When barium-doped tetragonal ZrO2 (space group P42/nmc) with Ba on 9.38% of its cation sites and compensating vacancies on 4.69% of its O sites (0 GPa, Zr29Ba3O61 quasirandom supercell, single configuration) is calculated with hybrid DFT (HSE06) (remark: the same calculation in r2SCAN+rVV10 missed its lab check; the tetragonal cell is distorted, and is tetragonal only on average), the average clamped static dielectric constant is 30.3, the minimum principal static dielectric constant (clamped, constant strain) is 26.0, the intermediate principal static dielectric constant (strain-clamped) is 31.0 and the highest principal component of the static clamped-strain permittivity is 34.0.

We ran DFT (LDA) on tetragonal (P42/nmc) ZrO2 with Be on 3.12% of the cation sites and compensating vacancies on 1.56% of the O sites (clamped to the polar phase's (001) plane at +2% biaxial strain, in its own lowest orientation, one quasi-random Zr31BeO63 cell) (remark: the same calculation in r2SCAN+rVV10 missed its lab check; the tetragonal cell is distorted, and is tetragonal only on average) and found that its average clamped static dielectric constant is 30.5, its static permittivity normal to the film at fixed strain, with its fourfold axis in the film's plane is 35.1, its minimum principal static dielectric constant (clamped, constant strain) is 18.3, its intermediate principal static dielectric constant (strain-clamped) is 34.4 and its highest principal component of the static clamped-strain permittivity is 39.0.

When Sn-doped tetragonal HfO2 (P42/nmc) with 6.25% of the cation sites substituted (epitaxially strained to the (111) plane of the polar phase at 0% biaxial strain, in its own lowest-energy orientation, single Hf30Sn2O64 SQS) is calculated with DFT-PBEsol (remark: the same calculation in r2SCAN+rVV10 missed its lab check; the tetragonal cell is distorted, and is tetragonal only on average), the average clamped static dielectric constant is 65.6, the out-of-plane static dielectric constant (constant strain, fourfold axis ~55° from the surface normal) is 73.9, the minimum principal static dielectric constant (clamped, constant strain) is 18.4, the intermediate principal static dielectric constant (strain-clamped) is 78.4 and the highest principal component of the static clamped-strain permittivity is 100.1.

We ran r2SCAN+rVV10 with PBEsol's Born charges and ε∞ on rutile-type TiO2 with 2 Sn substituted for Ti per 8 formula units (one quasi-random cell, stress-free, space group P1, the ideal rutile cell's axes a ≤ b, single domain at 0 K and fixed strain) (remark: this method missed its lab check; functionals disagree on how polar it is; the cell is polar, so this may be a frozen ferroelectric's response; undoped rutile TiO2 comes out much too soft) and found that its mean static relative permittivity is 134, its zero-frequency relative permittivity along a is 158, its b-axis static k value is 180 and its c-axis static κ is 63.9.

When monoclinic (P21/c) Hf0.5Zr0.5O2 with Gd on 3.12% of the cation sites and F on 1.56% of the anion sites (stress-free, one quasi-random Zr16Hf15GdO63F cell) is calculated with r2SCAN+rVV10, the average clamped static dielectric constant is 18.4, the minimum principal static dielectric constant (clamped, constant strain) is 15.1, the intermediate principal static dielectric constant (strain-clamped) is 19.4 and the highest principal component of the static clamped-strain permittivity is 20.8.

When SrHfO3 perovskite with 2 Sc on Hf sites and 1 oxygen vacancy per 8 f.u. (most stable configuration found, fully relaxed, Pm symmetry, pseudocubic a ≤ b ≤ c, clamped single-domain values at 0 K) is calculated with r2SCAN+rVV10 with PBEsol's Born charges and ε∞ (remark: this method missed its lab check), the mean static relative permittivity is 25.3, the zero-frequency relative permittivity along a is 26.6, the b-axis static k value is 24.8 and the c-axis static κ is 24.5.

When La-doped rutile TiO2 with 2 La replacing Ti and 2 interstitial Li per 8 formula units (lowest arrangement found, stress-free, space group Ima2, the ideal rutile cell's axes a ≤ b, single domain at 0 K and fixed strain) is calculated with DFT-PBEsol (remark: the same calculation in r2SCAN+rVV10 missed its lab check; undoped rutile TiO2 comes out much too soft), the mean static relative permittivity is 29.8, the zero-frequency relative permittivity along a is 33.9, the b-axis static k value is 33.9 and the c-axis static κ is 21.6.

When perovskite CaTiO3 with 2 La for Ca and 1 Ca vacancy in 8 formula units (lowest arrangement found, stress-free, space group Pmm2, pseudocubic axes a ≤ b ≤ c, single domain at 0 K and fixed strain) is calculated with r2SCAN+rVV10 with PBEsol's Born charges and ε∞ (remark: this method missed its lab check; the perovskite cell's tilts and polarity may come from its cation order; the cell is polar, so this may be a frozen ferroelectric's response; r2SCAN+rVV10 overestimates undoped CaTiO3's permittivity), the mean static relative permittivity is 106, the zero-frequency relative permittivity along a is 158, the b-axis static k value is 109 and the c-axis static κ is 50.1.

We ran DFT (r2SCAN) on P42/nmc tetragonal ZrO2 containing 6.25% lanthanum and 6.25% tantalum on the metal sites (0 GPa, Zr28La2Ta2O64 quasirandom supercell, single configuration) (remark: the same calculation in r2SCAN+rVV10 missed its lab check) and found that its average clamped static dielectric constant is 65.9, its minimum principal static dielectric constant (clamped, constant strain) is 20.6, its intermediate principal static dielectric constant (strain-clamped) is 62.1 and its highest principal component of the static clamped-strain permittivity is 115.0.

When monoclinic P21/c HfO2 with 3.12% cation-site Ca doping and 1.56% of O sites vacant for charge compensation (0 GPa, Hf31CaO63 quasirandom supercell, single configuration) is calculated with DFT (r2SCAN), the average clamped static dielectric constant is 17.5, the minimum principal static dielectric constant (clamped, constant strain) is 14.6, the intermediate principal static dielectric constant (strain-clamped) is 18.3 and the highest principal component of the static clamped-strain permittivity is 19.6.

We ran DFT (LDA) on polar Pca2₁ HfO2 containing Ca on 3.12% of cation sites together with compensating O-site vacancies on 1.56% of O sites ((111)-oriented film at +2% biaxial strain, single Hf31CaO63 special quasirandom structure) (remark: not checked against measurements) and found that its average clamped static dielectric constant is 23.2, its static dielectric constant normal to the film at fixed strain is 22.4, its direction-averaged optical permittivity is 5.08, its long-axis (a) static dielectric constant, strain-clamped is 20.3, its static dielectric constant along b at fixed strain is 25.2 and its static dielectric constant along the polar c axis at fixed strain is 24.1.

When P21/c ZrO2 with 6.25% of the cations replaced by Sc and 6.25% by Nb (0 GPa, Zr28Sc2Nb2O64 quasirandom supercell, single configuration) is calculated with DFT (LDA), the average clamped static dielectric constant is 20.2, the minimum principal static dielectric constant (clamped, constant strain) is 16.3, the intermediate principal static dielectric constant (strain-clamped) is 21.2 and the highest principal component of the static clamped-strain permittivity is 23.1.

When monoclinic HfO2 (space group P21/c) in which strontium substitutes for 6.25% of the cations, filling one by one consecutive cation layers normal to b of the polar phase, and 3.12% of the oxygen sites are left empty to compensate (unstrained Hf30Sr2O62 supercell) is calculated with r2SCAN+rVV10, the average clamped static dielectric constant is 17.1, the minimum principal static dielectric constant (clamped, constant strain) is 14.3, the intermediate principal static dielectric constant (strain-clamped) is 17.8 and the highest principal component of the static clamped-strain permittivity is 19.1.

When C-doped tetragonal Hf0.5Zr0.5O2 (P42/nmc) with 6.25% of the cation sites substituted (0 GPa, Hf15Zr15C2O64 quasirandom supercell, single configuration) is calculated with hybrid DFT (HSE06) (remark: the same calculation in r2SCAN+rVV10 missed its lab check; the tetragonal cell is distorted, and is tetragonal only on average), the average clamped static dielectric constant is 27.1, the minimum principal static dielectric constant (clamped, constant strain) is 21.8, the intermediate principal static dielectric constant (strain-clamped) is 29.1 and the highest principal component of the static clamped-strain permittivity is 30.5.

We ran DFT-PBEsol on polar Pca2₁ Hf0.5Zr0.5O2 containing Y on 6.25% of cation sites together with compensating O-site vacancies on 1.56% of O sites ((001)-oriented film at -1% biaxial strain, single Hf15Zr15Y2O63 special quasirandom structure) (remark: not checked against measurements) and found that its average clamped static dielectric constant is 23.3, its static dielectric constant normal to the film at fixed strain is 25.1, its direction-averaged optical permittivity is 5.24, its long-axis (a) static dielectric constant, strain-clamped is 20.3, its static dielectric constant along b at fixed strain is 24.6 and its static dielectric constant along the polar c axis at fixed strain is 25.1.

When polar Pca2₁ ZrO2 containing Sc on 6.25% of cation sites together with compensating O-site vacancies on 1.56% of O sites ((001)-oriented film at -2% biaxial strain, single Zr30Sc2O63 special quasirandom structure) is calculated with DFT (r2SCAN) (remark: not checked against measurements), the average clamped static dielectric constant is 24.0, the static dielectric constant normal to the film at fixed strain is 27.4, the direction-averaged optical permittivity is 4.99, the long-axis (a) static dielectric constant, strain-clamped is 20.3, the static dielectric constant along b at fixed strain is 24.3 and the static dielectric constant along the polar c axis at fixed strain is 27.4.